| compound | space group | functional | theoretical electronic band gap [eV] |
|---|---|---|---|
| HgCa₂I₄ | #166 | HSE06 hybrid DFT | 3.91 |